First-principles data

Formula; Symmetry; Case; Theory; Remark; Result
TaN; P-6m2, #187; phosphorus interstitial, kick-out geometry (lowest energy), P in the N site with the ejected N nearby, neighbours of P: 1 N, 6 Ta, host N moved off lattice positions, P2(g) reference; PBEsol on rescaled r2SCAN geometries; "not checked against measurements; the small cell strains the interstitial, raising its energy"; "E_sol (no ZPE) 6.04 eV; impurity solution energy after r2SCAN zero-point correction 6.11 eV"
reaction Hf(CH3)2Cp2* → Hf(CH2)(CH3)Cp2* + H* on Hf/N-terminated HfN(100); -; -; RPBE//rev-vdW-DF2; "this method puts whole depositions too far uphill; an adsorbed state has a lower form, perhaps behind a barrier"; reaction energy with each species adsorbed separately -0.38 eV